Simulation summary

With transition-state theory on r²SCAN+rVV10, we obtain for the reaction [C2H4S2]H* + Ru(EtCp)2 → [C2H4S2]Ru(EtCp)* + EtCpH (Ru(EtCp)2 = bis(ethylcyclopentadienyl)ruthenium) at a full inhibitor layer of 1,2-ethanedithiol (bound by ethanedithiol → C2H5S2* + ½ H2; 6.1 per nm²) on clean Cu(111) (1.48 nm² cell, gas at 10 Pa) (remark: not checked against measurements; with estimated vibrations) an Arrhenius activation energy for reaction from the adsorbed state (250 °C) of 1.55 eV, a log10 A (s⁻¹), reaction from the adsorbed state, 250 °C of 13.9, a log k (base 10, k in s⁻¹) for the surface reaction from the adsorbed state at 250 °C of -1.1, a decadic logarithm of the reverse reaction rate constant, k in s⁻¹, at 250 °C of 1.2, an Arrhenius activation energy for desorption of the gaseous product at 250 °C of 1.57 eV and a log10 of the prefactor of desorption of the gaseous product in s⁻¹ at 250 °C of 17.7.
Calculations on the reaction HfI4 → HfI4* (between the inhibitors) at a full inhibitor layer of 3-hexyne (bound by hexyne → C6H9* + ½ H2; 3.2 per nm²), less one molecule per cell, on clean Ru(0001) (1.57 nm² cell, gas at 10 Pa) with transition-state theory on r²SCAN+rVV10 (remark: not checked against measurements; from a constrained structure, not a true saddle; the inhibitors move aside, over an unknown barrier; the top may be a constrained point on the way into the layer; with estimated vibrations) yield an Arrhenius activation energy for reaction from the adsorbed state (250 °C) of 0.33 eV and a log10 A (s⁻¹), reaction from the adsorbed state, 250 °C of 12.7.
With transition-state theory on rev-vdW-DF2//r²SCAN+rVV10, we obtain for the reaction [C2H5O]* + HfI4 → I* + [C2H5O]HfI3 at a full inhibitor layer of ethanol (bound by EtOH → C2H5O* + ½ H2; 6.7 per nm²) on bare W(110) (1.48 nm² cell, gas at 10 Pa) (remark: not checked against measurements; a lower path may exist; from a constrained structure, not a true saddle; the top may be a constrained point on the way into the layer; with estimated vibrations) an Arrhenius activation energy for reaction from the adsorbed state (250 °C) of 1.24 eV, a log k (base 10, k in s⁻¹) for the surface reaction from the adsorbed state at 250 °C of 0.2, a decadic logarithm of the reverse reaction rate constant, k in s⁻¹, at 250 °C of -0.1 and a log10 of the reaction probability at 250 °C of -13.6.
With transition-state theory on r²SCAN+rVV10, we obtain for the reaction AlH3(NMe3) → AlH3* + NMe3 (AlH3(NMe3) = trihydrido(trimethylamine)aluminium) at a full inhibitor layer of (dimethylamino)trimethylsilane (bound by SiMe3(NMe2) + H* → SiC3H9* + C2H7N; 2.8 per nm²) on amorphous SiO2 with 4.1 OH per nm² (1.45 nm² cell, gas at 10 Pa) (remark: not checked against measurements; from a constrained structure, not a true saddle; one patch of a glass that a learned potential made; the products lie above the transition state; the slab has a lower form; with estimated vibrations) an Arrhenius activation energy for reaction from the adsorbed state (250 °C) of 0.56 eV, a log10 A (s⁻¹), reaction from the adsorbed state, 250 °C of 12.7, a log k (base 10, k in s⁻¹) for the surface reaction from the adsorbed state at 250 °C of 7.3 and a log10 of the reaction probability at 250 °C of -6.7.
Calculations on the reaction C6H5S* + H2 → PhSH + H* at a full inhibitor layer of benzenethiol (bound by PhSH → C6H5S* + ½ H2; 2.8 per nm²) on clean TiN(100) (1.78 nm² cell, gas at 10 Pa) with transition-state theory on r²SCAN+rVV10 (remark: this method missed its lab check on layers' densities and losses) yield an Arrhenius activation energy for reaction from the adsorbed state (250 °C) of 0.91 eV, a log10 A (s⁻¹), reaction from the adsorbed state, 250 °C of 12.7, a log k (base 10, k in s⁻¹) for the surface reaction from the adsorbed state at 250 °C of 3.9, a decadic logarithm of the reverse reaction rate constant, k in s⁻¹, at 250 °C of 12.3 and a log10 of the reaction probability at 250 °C of -18.6.
With transition-state theory on r²SCAN+rVV10, we obtain for the reaction Hf(NMe2)4 → HfC8H24N4(H)* (in which the surface's O-H bond parts, with what it took from the surface in brackets; Hf(NMe2)4 = tetrakis(dimethylamido)hafnium) at a full inhibitor layer of 1-octanethiol (bound by OctSH + OH* → C8H17S* + H2O; 4.2 per nm²), less one molecule per cell, on non-crystalline HfO2 with 6.7 surface OH groups per square nanometer (1.19 nm² cell, gas at 10 Pa) (remark: not checked against measurements; from a constrained structure, not a true saddle; one patch of a glass that a learned potential made; the top may be a constrained point on the way into the layer; with estimated vibrations) an Arrhenius activation energy for reaction from the adsorbed state (250 °C) of 0.46 eV, a log10 A (s⁻¹), reaction from the adsorbed state, 250 °C of 9.9, a log k (base 10, k in s⁻¹) for the surface reaction from the adsorbed state at 250 °C of 5.4, a decadic logarithm of the reverse reaction rate constant, k in s⁻¹, at 250 °C of 3.2 and a log10 of the forward rate per site in s⁻¹ at 250 °C, ignoring the reverse reaction of -3.7.